Computed values

Calculations on antisite Si on the O site in amorphous La18.18O63.64Si18.18 (avg. over sites) with HSE06 (remark: this method failed its lab check; a learned potential made the glass) yield an effective correlation energy U_eff at q = +1 of -0.63 eV, an effective correlation energy U_eff at q = 0 of 1.38 eV and an effective correlation energy U_eff at q = -1 of -0.59 eV.

Calculations on amorphous La2O3–ZrO2 (43.9 mol% La2O3, 56.1 mol% ZrO2) with r2SCAN+rVV10 (remark: a learned potential made the glass) yield an amorphous limit of thermal conductivity (Cahill–Pohl) at 300 K of 0.83 W/(m K), a Cahill-Pohl minimum thermal conductivity at high temperature of 0.92 W/(m K), a longitudinal acoustic velocity of 5.00 km/s and a vT of 2.54 km/s.